According to r2SCAN meta-GGA, HfCuKSe$_{2}$S (Cmcm) has a root mean square displacement (RMSD) of K along the crystallographic a axis at 298 K of 0.134 Å, a root mean square displacement (RMSD) of K along the crystallographic b axis at 298 K of 0.136 Å, a root-mean-square displacement of potassium along the c axis at 298 K of 0.145 Å, a root mean square displacement (RMSD) of Cu along the crystallographic a axis at 298 K of 0.127 Å, a root mean square displacement (RMSD) of Cu along the crystallographic b axis at 298 K of 0.124 Å and a root-mean-square displacement of copper along the c axis at 298 K of 0.106 Å.
According to r2SCAN meta-GGA, Ca$_{4}$SiN$_{4}$ (P2$_{1}$/c) has a root mean square displacement (RMSD) of Ca along the crystallographic a axis at 298 K of 0.089 Å, a root mean square displacement (RMSD) of Ca along the crystallographic b axis at 298 K of 0.081 Å, a root-mean-square displacement of calcium along the c axis at 298 K of 0.086 Å, a root mean square displacement (RMSD) of Si along the crystallographic a axis at 298 K of 0.062 Å, a root mean square displacement (RMSD) of Si along the crystallographic b axis at 298 K of 0.067 Å and a root-mean-square displacement of silicon along the c axis at 298 K of 0.068 Å.
According to r2SCAN meta-GGA, carbon nitride imide (C$_{2}$HN$_{3}$) has a root mean square displacement (RMSD) of N along the crystallographic a axis at 298 K of 0.052 Å, a root mean square displacement (RMSD) of N along the crystallographic b axis at 298 K of 0.050 Å and a root-mean-square displacement of nitrogen along the c axis at 298 K of 0.048 Å.
According to r2SCAN meta-GGA, SnCaSr (Pnma) has a root mean square displacement (RMSD) of Sn along the crystallographic a axis at 298 K of 0.111 Å, a root mean square displacement (RMSD) of Sn along the crystallographic b axis at 298 K of 0.102 Å and a root-mean-square displacement of tin along the c axis at 298 K of 0.107 Å.
At the r²SCAN+rVV10 level, Ca$_{6}$TeSe$_{5}$ (C2/m) shows a root mean square displacement (RMSD) of Se along the crystallographic a axis at 298 K of 0.092 Å, a root mean square displacement (RMSD) of Se along the crystallographic b axis at 298 K of 0.092 Å and a root-mean-square displacement of selenium along the c axis at 298 K of 0.092 Å.
According to r2SCAN meta-GGA, Al$_{5}$CuSe$_{8}$ (C2) has a root mean square displacement (RMSD) of Se along the crystallographic a axis at 298 K of 0.101 Å, a root mean square displacement (RMSD) of Se along the crystallographic b axis at 298 K of 0.101 Å and a root-mean-square displacement of selenium along the c axis at 298 K of 0.099 Å.
According to r²SCAN+U, manganese chromate (Cmcm) has a root mean square displacement (RMSD) of Mn along the crystallographic a axis at 298 K of 0.090 Å, a root mean square displacement (RMSD) of Mn along the crystallographic b axis at 298 K of 0.091 Å, a root-mean-square displacement of manganese along the c axis at 298 K of 0.080 Å, a root mean square displacement (RMSD) of Cr along the crystallographic a axis at 298 K of 0.069 Å, a root mean square displacement (RMSD) of Cr along the crystallographic b axis at 298 K of 0.078 Å and a root-mean-square displacement of chromium along the c axis at 298 K of 0.083 Å.
According to r2SCAN meta-GGA, yttrium pyrogermanate (P4$_{3}$2$_{1}$2) has a root-mean-square displacement of yttrium along the c axis at 298 K of 0.067 Å, a √⟨u_⊥c²⟩ of Y at 298 K of 0.067 Å, a root-mean-square displacement of germanium along the c axis at 298 K of 0.069 Å, a √⟨u_⊥c²⟩ of Ge at 298 K of 0.062 Å, a root-mean-square displacement of oxygen along the c axis at 298 K of 0.090 Å and a √⟨u_⊥c²⟩ of O at 298 K of 0.091 Å.
At the r²SCAN+U level, BaNiP$_{2}$O$_{8}$ (P$\bar{3}$) shows a root-mean-square displacement of oxygen along the c axis at 298 K of 0.096 Å and a √⟨u_⊥c²⟩ of O at 298 K of 0.081 Å.
At the r2SCAN meta-GGA level, wurtz-stannite GaCd$_{2}$AgS$_{4}$ shows a root mean square displacement (RMSD) of Ga along the crystallographic a axis at 298 K of 0.108 Å, a root mean square displacement (RMSD) of Ga along the crystallographic b axis at 298 K of 0.107 Å, a root-mean-square displacement of gallium along the c axis at 298 K of 0.109 Å, a root mean square displacement (RMSD) of S along the crystallographic a axis at 298 K of 0.115 Å, a root mean square displacement (RMSD) of S along the crystallographic b axis at 298 K of 0.120 Å and a root-mean-square displacement of sulfur along the c axis at 298 K of 0.117 Å.
At the r2SCAN meta-GGA level, NaCa3RuO6 (R-3c) shows a root-mean-square displacement of sodium along the c axis at 298 K of 0.070 Å, a √⟨u_⊥c²⟩ of Na at 298 K of 0.102 Å, a root-mean-square displacement of calcium along the c axis at 298 K of 0.079 Å, a √⟨u_⊥c²⟩ of Ca at 298 K of 0.081 Å, a root-mean-square displacement of ruthenium along the c axis at 298 K of 0.056 Å and a √⟨u_⊥c²⟩ of Ru at 298 K of 0.058 Å.
According to r²SCAN+U+rVV10, MnRa$_{2}$Cl$_{6}$ (P2$_{1}$/c) has a root mean square displacement (RMSD) of Ra along the crystallographic a axis at 298 K of 0.135 Å, a root mean square displacement (RMSD) of Ra along the crystallographic b axis at 298 K of 0.130 Å, a root-mean-square displacement of radium along the c axis at 298 K of 0.128 Å, a root mean square displacement (RMSD) of Mn along the crystallographic a axis at 298 K of 0.136 Å, a root mean square displacement (RMSD) of Mn along the crystallographic b axis at 298 K of 0.136 Å and a root-mean-square displacement of manganese along the c axis at 298 K of 0.135 Å.